First-principles data

hybrid DFT (HSE06) gives polar orthorhombic (Pca21) HfO2 with N on 1.56% of the anion sites and F on 1.56% of the anion sites (zero external stress, Hf32O62NF periodic cell, one domain, index 1 for the long axis and 3 for the polar axis, pointing along P relative to fluorite) (remark: not checked against measurements) a d33 of -1.4 pm/V, a d31 of -3.8 pm/V, a d32 of -1.5 pm/V, a d15 of -3.4 pm/V, a d24 of 5.3 pm/V and a d33,f (clamped film, along c) of -2.83 pm/V.
r2SCAN+rVV10 predicts that wurtzite GaN with Ti on 18.8% of the cation sites and compensating vacancies on 6.25% of the cation sites (stress-free, one quasi-random Ga36Ti9N48 cell) has an average Z*_Born(Ga) for directions perpendicular to c of 2.74 e, a mean BEC of Ga along c of 2.89 e, an average Z*_Born(Ti) for directions perpendicular to c of 3.37 e, a mean BEC of Ti along c of 3.75 e, an average Z*_Born(N) for directions perpendicular to c of -2.69 e and a mean BEC of N along c of -2.87 e.
HSE06 on r2SCAN geometries predicts that an O atom (bonded to 1 In and 2 Ga; 3.32 Å from the defect) at interstitial H (charge +1; as a hydroxyl; nearest metals Zn at 2.4 Å, In at 2.6 Å, In at 2.7 Å, Ga at 2.9 Å and In at 3.4 Å) in amorphous InGaZnO4 with a low mass density of 5.53 g cm⁻³ (remark: such values missed their lab check; a learned potential made the glass; includes a lasting rearrangement of the glass) has a ¹⁷O quadrupole coupling constant (C_Q) of 6.13 MHz.
ωB97X-D3(BJ) predicts that the vapor-phase conversion of PtCl2(CO)2 into Pt(C2H5)Cl2I(CO)2 via CH3CH2I oxidative addition has a C···I separation in the product after cleavage of this bond of 3.34 angstrom, a Mayer bond index for the cleaved C-I bond in the product of 0.03, a length of the new platinum–carbon bond in the reaction product of 2.08 angstrom, a Mayer bond order (MBO) of the newly formed Pt–C bond in the product of 0.82, a length of the new platinum–iodine bond in the reaction product of 2.61 angstrom and a Mayer bond order (MBO) of the newly formed Pt–I bond in the product of 0.79.
DFT (r2SCAN) gives tetragonal (P42/nmc) ZrO2 doped with Nb on 12.5% of the cation sites and charge-compensating vacancies on 3.12% of the cation sites (relaxed lattice parameters and positions (zero stress), one Zr27Nb4O64 SQS, no configurational averaging) (remark: not checked against measurements) a calculated energy band gap (counting any defect levels) of 3.6 eV.
LAK on r2SCAN geometries gives an H atom (neighbours Zn at 1.80 Å (which has 3 O), Zn at 1.87 Å (4 O); nearest O at 2.13 and 2.31 Å) with the most spin in its sphere at an O vacancy holding two H (charge +1; as two H on metals; the missing O was bonded to 2 In and 2 Zn; nearest metals Zn at 2.0 Å, In at 2.0 Å, Zn at 2.2 Å, In at 2.9 Å and Ga at 3.0 Å) in a-In–Ga–Zn–O with cation ratio In:Ga:Zn = 1:1:4 (remark: a learned potential made the glass; the structure isn't a minimum in HSE06; this form is never the stable one in HSE06) an integrated s spin density within the atom's PAW sphere of 0.187 electrons.
DFT-PBEsol predicts that wurtzite-type Ga0.75Sc0.25N with boron substituted on 2.08% of the cation sites (relaxed lattice parameters and positions (zero stress), one Ga35Sc12BN48 SQS, no configurational averaging) (remark: not checked against measurements) has an ε⊥(0) relative to c at fixed strain of 11.09 and a c-axis static dielectric constant, strain-clamped of 13.44.
rev-vdW-DF2 gives SiF4 on CsCl-structured RuSi(110), mixed Ru/Si termination (remark: this method missed its lab check on binding energies) a harmonic free energy of adsorption at 10 Pa and 200 °C of 0.87 eV, a harmonic free energy of adsorption at 10 Pa and 300 °C of 1.08 eV and a harmonic free energy of adsorption at 10 Pa and 400 °C of 1.28 eV.
scalar-relativistic ωB97M-V predicts that a free pair of neutral silicon and tellurium atoms (lowest-energy state found, zero impact parameter, as a function of c.m. collision energy) (remark: not checked against measurements) has an internuclear separation at closest approach for E = 1000 eV of 0.558 angstrom and an internuclear separation at closest approach for E = 3000 eV of 0.3751 angstrom.
DFT (r2SCAN) gives a v_As-H_i pair in ZB gallium(III) arsenide (charge state +2) (remark: such values missed their lab check; one k-point can split like atoms by about 0.3 eV) an As 3d binding-energy shift from the defect-free crystal in the initial-state approximation (average of 3 atoms 3.7 Å from the defect center) of 0.33 eV, an As 3d binding-energy shift from the defect-free crystal in the initial-state approximation (average of 5 atoms 4.1 Å from the defect center) of 0.57 eV and an As 3d binding-energy shift from the defect-free crystal in the initial-state approximation (average of 3 atoms 4.3 Å from the defect center) of 0.62 eV.
transition-state theory with Eckart tunneling on ωB97M-V//ωB97X-D3(BJ) gives the gas-phase reaction Si(CH3)3(NHSi(CH3)3) + Si(OH)2(OSiH3)2 → Si(CH3)3(OSi(OH)(OSiH3)2) + Si(CH3)3(NH2) (second reactant: a molecular model of a geminal silanol; surface modeled: silica) (remark: not checked against measurements) a common logarithm of the high-pressure limiting rate coefficient in cm³ molecule⁻¹ s⁻¹ at 100 °C of -26.1, a common logarithm of the high-pressure limiting rate coefficient in cm³ molecule⁻¹ s⁻¹ at 200 °C of -24.5, a common logarithm of the high-pressure limiting rate coefficient in cm³ molecule⁻¹ s⁻¹ at 300 °C of -23.4 and a common logarithm of the high-pressure limiting rate coefficient in cm³ molecule⁻¹ s⁻¹ at 400 °C of -22.7.
PBEsol on r2SCAN geometries gives copper interstitial at a coherent twin boundary (CTB) lying on (111) in cubic zinc(II) selenide (space group F-43m, no. 216) (ortho-twin, in the +1 charge state) (remark: not checked against measurements) a minimum segregation energy over sites in the planar fault, for the side of the polar fault on which the defect has the lower energy, negative if bound to the fault of -0.001 eV and a minimum segregation energy over sites near the planar fault, for the side of the polar fault on which the defect has the lower energy, negative if bound to the fault of -0.004 eV.
r2SCAN+rVV10 gives Ce-substituted Pca2₁ ZrO2, 6.25% of cation sites ((111) film, εxx = εyy = -3%, single SQS cell (Zr30Ce2O64)) (remark: not checked against measurements) an average clamped static dielectric constant of 25.8, a static relative permittivity εr along the film normal at constant strain of 27.3, a direction-averaged optical permittivity of 5.19, a static relative permittivity εr along the long axis a at constant strain of 21.0, a low-frequency dielectric constant along [010], clamped cell of 25.7 and a polar-axis (c) static dielectric constant, strain-clamped of 30.7.
harmonic transition-state theory on RPBE//rev-vdW-DF2 gives BH3* → BH2* + H* on Ir(111) (remark: the saddle is mainly another motion than the bond's breaking; further bonds break past the saddle) a log10(kf/s⁻¹) at 200 °C of 13.0, a log10(kf/s⁻¹) at 300 °C of 13.1, a log10(kf/s⁻¹) at 400 °C of 13.1, a log10 of the site-normalized backward rate constant in s⁻¹ at unit coverages, 300 °C of 12.8 and a log₁₀ of the surface reaction probability per collision from the gas phase at 300 °C of 0.0.
HSE06 ΔSCF on r2SCAN+rVV10 geometries gives a C atom (in C2H6In; bonded to 3 H and In; one of 2 alike) of reacted InMe3 (split into C2H6In (on O) and CH3 (on Zn)) on hydroxyl-covered wurtzite-type ZnO(0001) bearing 5.6 bridge-bonded OH groups per square nanometer (surface coverage 0.92 nm⁻²) (remark: not checked against measurements; the slab has an unscreened polarization field; other products may be lower) a shift in carbon 1s binding energy from that of carbon bonded to 3 H and In in trimethylindium vapour of -2.53 eV.
TASK gives an O dangling bond (backed by one Si) near the interface of SiO2 on Si(110) (within non-crystalline SiO2, 5.8 Å from interface no. 1) (remark: one site in one model; shallow levels aren't counted) a thermodynamically stable charge state across the entire band gap of Si of -1 e.
r2SCAN+rVV10 predicts that the reaction P-O + H2 → P-H + H-O of one molecule with one P-O bond in phosphorus-doped oxide (PSG) with 1 P per 8 Si (Si32P4O74 cell) (in the product state for a representative 1.55 Å P–O bond, attacked P coordinated by 4 O, leaving O by 1 P and 1 Si at 145° to the bond) (remark: the glass is a bond-switching model) has a distance between the attacked P and the leaving O of 3.23 angstrom, an internuclear distance r between the target phosphorus and the molecule's hydrogen atom that attacks it of 1.38 angstrom, a H···H distance (attacking atom of the molecule to transferred atom) of 4.67 angstrom and a distance between the leaving O and the transferred H of 0.97 angstrom.
harmonic transition-state theory on optB88-vdW//rev-vdW-DF2 predicts that the reaction Ti(CH3C(CH3)O)* → Ti* + CH3C(CH3)O* on Al-terminated γ-TiAl(110) (remark: the same calculation in rev-vdW-DF2 missed its lab check on barriers) has a log10(kf/s⁻¹) at 200 °C of -3.7, a log10(kf/s⁻¹) at 300 °C of -0.7, a log10(kf/s⁻¹) at 400 °C of 1.3 and a log10 of the site-normalized backward rate constant in s⁻¹ at unit coverages, 300 °C of 4.9.
r2SCAN+rVV10 gives La-substituted polar orthorhombic Hf0.5Zr0.5O2 with La on 6.25% of cation sites and 1.56% of the O sites vacant to compensate it ((111) film, εxx = εyy = -1%, single SQS cell (Hf15Zr15La2O63)) an effective coordination number of O of 3.3 and a mean bond length of oxygen atoms of 2.135 angstrom.
HSE06 (relaxed in HSE06) + transition-state theory with r2SCAN prefactors gives H interstitial in amorphous In-Ga-Zn-O (In:Ga:Zn = 3:1:2) (remark: a learned potential made the glass; the activation energy is too high, to judge by measurements) a standard deviation over samples of Ea for defect diffusion, charge state +1, T from 100 to 400 °C of 0.20 eV.
DFT (r2SCAN) gives an O atom (bonded to 2 Ga and 1 Zn; to 1 In and 2 Ga without the defect; 3.53 Å from the defect) at interstitial H (charge -1; as a hydroxyl; nearest metals Ga at 2.4 Å, Zn at 2.6 Å, In at 3.0 Å, Ga at 3.1 Å and Zn at 3.3 Å) in a-In–Ga–Zn–O with cation ratio In:Ga:Zn = 1:3:2 (remark: such values missed their lab check; a learned potential made the glass; metals trap two of the electrons, and in HSE06 such forms are almost never as stable as charge +1; includes a lasting rearrangement of the glass) a ¹⁷O quadrupole coupling constant (C_Q) of 5.69 MHz and an EFG asymmetry parameter η of 0.73.
DFT-PBEsol gives the band of the Hf-N stretch of N bonded to two C and Hf (mixed with the rock of CH3 bonded to N; one mode per cell) at the reacting site after the step O-Hf(C5H5)(NMe2)2* → O-HfH(C5H5)(NMe2)* + MeN=CH2 (earlier: HfCp(NMe2)3 binds at O-H and loses NMe2 as HNMe2) on α-cristobalite SiO2(101) with 4.9 single silanols per nm² (1.6 nm² cell) (remark: such values missed their lab check in r2SCAN+rVV10; the product may have lower forms) a harmonic frequency of 527 1/cm.
ωB97M-V//ωB97X-D3(BJ) predicts that the gas-phase dissociative ionization e⁻ + TiCl3(NEtMe) → TiCl2(NEtMe) + Cl⁺ + 2 e⁻ (remark: not checked against measurements) has a 0 K thermochemical limit for the reaction of 16.96 eV.
HSE06 ΔSCF on r2SCAN+rVV10 geometries gives an O atom (in C4H8O; bonded to C, and to Si of the surface) of reacted butanal (inserted into a surface Si-Si bond) on silicon (100) surface (2×1) whose dimers each carry one hydrogen atom and one OH group, with all the groups on the same side of the row (surface coverage 0.85 nm⁻²) (remark: not checked against measurements; other products may be lower) a core-level O 1s binding-energy shift (relative to O bonded to C in gaseous butanal) of -2.17 eV.
r2SCAN ΔSCF on r2SCAN+rVV10 geometries predicts that a C atom (in C5H16NSi, which has no bond to the surface; bonded to 3 H and Si; C-Si 1.86 Å) of reacted SiMe3(NMe2) (turned into C5H16NSi (with H from the slab, with no bond to the surface)) on hydroxylated (001) surface of anatase TiO2 with 4.7 terminal OH groups per nm² (surface coverage 0.78 nm⁻²) (remark: its lab check passed, but had no case like this; the real surface's full reconstruction is left out; other products may be lower) has an EB(C 1s) (adsorbate-free surface E_vac = 0, calibrated to one experimental line) of 291.04 eV.
ωB97M-V//r2SCAN+rVV10 predicts that the reaction In* + 3 F* + SiBr4(g) → In vacancy + InF2Br(g) + SiFBr3(g) at a top In atom (originally bonded to 6 F) on (01-12)-oriented InF3 surface (1.17 nm² supercell) (remark: r2SCAN+rVV10 missed its lab check on which materials etch) has an overall ΔE per removed atom of 3.45 eV.
RPBE-D3(0) on r2SCAN+rVV10 geometries predicts that one CH4 molecule on free-standing pristine graphene (remark: r2SCAN+rVV10 missed its lab check on the few such cases measured) has an E_ads (physisorption, negative = bound) of -0.141 eV.
LAK on r2SCAN geometries predicts that P63mc ZnO containing 2.6×10²¹ cm⁻³ of Sb_Zn substitutional defects (6.25% of Zn sites) (periodic array of neutral dopants, at the undoped r2SCAN lattice, site symmetry 1, no spin-orbit coupling) (remark: not checked against measurements; another form is close in energy, and other methods may prefer it; the Fermi level is uncertain) has an EF − E_CBM of 1.137 eV.
DFT (r2SCAN) gives a peroxy linkage formed by self-trapped holes (charge state +2) in an amorphous oxide of In and Zn in the atomic ratio 1:3 (charge +2, as a peroxide ion, with O bonded to Zn at 1.96 Å, Zn at 2.00 Å, and O bonded to Zn at 2.00 Å, Zn at 2.24 Å, In at 2.30 Å) (remark: a learned potential made the glass; the holes would rather be in the valence band) an internuclear separation of the bonded O–O pair of 1.494 angstrom, a wavenumber of the highest harmonic normal mode of the defect in a frozen host of 849 1/cm and a mean Bader charge on those oxygen atoms of -0.71 e.
r2SCAN+rVV10//rev-vdW-DF2 gives gaseous Ta2Br10 in the saturated vapor over solid Ta2Br10 (molecular solid crystallizing in C2/m, primitive cell containing 3 formula units) (remark: the same calculation in rev-vdW-DF2 missed its lab check on differences between like compounds; melting and decomposition are ignored) a vapour-phase mole fraction at the temperature where the vapour pressure reaches 1 Torr of 2.1e-05.
DFT (r2SCAN) gives H diffusion along the Σ11 (113)[1-10] symmetric tilt grain boundary in fcc Rh (remark: this method missed its lab check) a segregation energy from the Rh lattice interior, most stable bulk site as reference (negative = stable segregation) of -0.17 eV.
DFT (r2SCAN) predicts that the point defect Ru_i in cubic cobalt disilicide (space group Fm-3m, no. 225) has a ΔV_rel, 192-site supercell of 9.1 Å^3, a nearest defect atom–Si distance of 2.44 angstrom and a Bader charge of the Ru defect atom of -0.81 e.